Crystal; System; Theory; Remark; Thermochemical threshold energy at 0 K [eV]
neutral loss of OH on electron ionization of gaseous B(OH)3 (products: B(OH)2⁺ + OH + 2 e⁻); -; PBE0-D3(BJ)//ωB97X-D3(BJ); not checked against measurements; 12.96
gas-phase ion-pair formation e⁻ + InMe2(AsH3) → InMe(AsH3)⁺ + CH3⁻ + e⁻; -; B2GP-PLYP-D3(BJ)//ωB97X-D3(BJ); not checked against measurements; 7.96
gas-phase ion-pair dissociation e⁻ + GeCl2(PH3) → GeCl(PH3)⁺ + Cl⁻ + e⁻; -; PBE0-D3(BJ)//ωB97X-D3(BJ); not checked against measurements; 7.00
dipolar dissociation (DD) of an isolated SiF3(O2CH) molecule by electron impact to give SiF3⁻ and isomerized O2CH⁺; -; r2SCAN-D4//ωB97X-D3(BJ); not checked against measurements; 10.63
gas-phase dissociative ionization e⁻ + SiMe(OSiH3) → Si(OSiH3) + CH3⁺ + 2 e⁻; -; r2SCAN-D4//ωB97X-D3(BJ); not checked against measurements; 13.09
neutral loss of NH3 on electron ionization of gaseous ZnCl2(NH3) (products: ZnCl2⁺ + NH3 + 2 e⁻); -; PBE0-D3(BJ)//ωB97X-D3(BJ); not checked against measurements; 12.30
gas-phase ion-pair formation e⁻ + InMeEt → InEt⁺ + CH3⁻ + e⁻; -; r2SCAN-D4//ωB97X-D3(BJ); not checked against measurements; 8.05
gas-phase ion-pair formation e⁻ + TeCl(OiPr) → TeCl⁻ + OiPr⁺ (rearranged) + e⁻; -; B2GP-PLYP-D3(BJ)//ωB97X-D3(BJ); not checked against measurements; 5.68
the gas-phase dissociative ionization e⁻ + SiPhF2 → SiF2⁺ + Ph + 2 e⁻; -; PBE0-D3(BJ)//ωB97X-D3(BJ); not checked against measurements; 12.93
the gas-phase ion-pair formation e⁻ + SnMe → Sn⁺ + CH3⁻ + e⁻; -; PBE0-D3(BJ)//ωB97X-D3(BJ); not checked against measurements; 9.45
the gas-phase dissociative ionization e⁻ + Te(NHMe)2 → Te(NHMe)⁺ + NHMe + 2 e⁻; -; r2SCAN-D4//ωB97X-D3(BJ); "not checked against measurements; a ground state's spin is unsure"; 9.53
gas-phase dissociative electron attachment e⁻ + TiCl3(SMe) → TiCl3 + SMe⁻; -; PBE0-D3(BJ)//ωB97X-D3(BJ); not checked against measurements; 0.93
dissociative (e,2e) reaction of gas-phase LiH yielding Li⁺ and atomic H; -; CCSD(T)//ωB97X-D3(BJ); not checked against measurements; 7.77
the gas-phase dissociative ionization e⁻ + SbClBr2 → SbClBr + Br⁺ + 2 e⁻; -; r2SCAN-D4//ωB97X-D3(BJ); not checked against measurements; 14.63
TaBr2⁻ + Cl dissociation channel of electron attachment to an isolated TaClBr2 molecule; -; ωB97M-V//ωB97X-D3(BJ); "not checked against measurements; a ground state's spin is unsure"; 2.92
gas-phase dissociative ionization e⁻ + Ge(tBu)Cl3 → GeCl3 + tBu⁺ + 2 e⁻; -; r2SCAN-D4//ωB97X-D3(BJ); not checked against measurements; 9.54
gas-phase ion-pair formation e⁻ + InH2(NHtBu) → InH2⁻ + NHtBu⁺ (rearranged) + e⁻; -; B2GP-PLYP-D3(BJ)//ωB97X-D3(BJ); not checked against measurements; 6.69
the gas-phase dissociative ionization e⁻ + BCl3(OH2) → BCl3⁺ + H2O + 2 e⁻; -; B2GP-PLYP-D3(BJ)//ωB97X-D3(BJ); not checked against measurements; 11.57
dipolar dissociation (DD) of an isolated La(CF3)2 molecule by electron impact to give CF3⁻ and isomerized La(CF3)⁺; -; r2SCAN-D4//ωB97X-D3(BJ); "not checked against measurements; the neutral has a lower form"; 5.36
the gas-phase ion-pair formation e⁻ + SiCl(NH2)3 → SiCl(NH2)2⁺ + NH2⁻ + e⁻; -; CCSD(T)//ωB97X-D3(BJ); not checked against measurements; 10.23
the gas-phase dissociative ionization e⁻ + InH(OH) → InH⁺ + OH + 2 e⁻; -; B2GP-PLYP-D3(BJ)//ωB97X-D3(BJ); not checked against measurements; 10.35
the gas-phase dissociative ionization e⁻ + ZrCl(NH2)2 → Zr(NH2)2 + Cl⁺ + 2 e⁻; -; PBE0-D3(BJ)//ωB97X-D3(BJ); "not checked against measurements; a ground state's spin is unsure"; 18.45
the gas-phase ion-pair formation e⁻ + SiH3Me → SiH2Me⁺ + H⁻ + e⁻; -; ωB97M-V//ωB97X-D3(BJ); not checked against measurements; 10.40
gas-phase ion-pair formation e⁻ + Ni(C2Me2)(CO)3 → Ni(C2Me2)(CO)2⁻ + CO⁺ + e⁻; C2Me2: 2-butyne; B2GP-PLYP-D3(BJ)//ωB97X-D3(BJ); "not checked against measurements; the double hybrid and the other functionals disagree"; 15.35
gas-phase dissociative electron attachment e⁻ + AlMe(OAc) → Al(OAc) + CH3⁻; -; CCSD(T)//ωB97X-D3(BJ); not checked against measurements; 1.78
GeClI⁺ + I + 2e⁻ channel in electron ionization of gaseous GeClI2; -; ωB97M-V//ωB97X-D3(BJ); not checked against measurements; 10.25
gas-phase dissociative electron attachment e⁻ + ZnEt(NHMe) → ZnEt⁻ + NHMe; -; ωB97M-V//ωB97X-D3(BJ); not checked against measurements; 2.40
the gas-phase dissociative ionization e⁻ + n-C3F7I → n-C3F7 + I⁺ + 2 e⁻; parent molecule: heptafluoro-1-iodopropane; ωB97M-V//ωB97X-D3(BJ); -; 12.47
gas-phase ion-pair dissociation e⁻ + MoO(NH2)2 → Mo(NH2)2⁺ + O⁻ + e⁻; -; PBE0-D3(BJ)//ωB97X-D3(BJ); "not checked against measurements; a ground state's spin is unsure"; 11.66
gas-phase ion-pair dissociation e⁻ + SiFBr → SiF⁺ + Br⁻ + e⁻; -; r2SCAN-D4//ωB97X-D3(BJ); not checked against measurements; 8.21
dissociative electron capture by NbS yielding Nb⁻ + S in the gas phase; -; ωB97M-V//ωB97X-D3(BJ); "not checked against measurements; an atom's spin-orbit lowering may be too small"; 4.47
the gas-phase dissociative ionization e⁻ + MoEtCl → MoEt⁺ (rearranged) + Cl + 2 e⁻; -; PBE0-D3(BJ)//ωB97X-D3(BJ); not checked against measurements; 11.03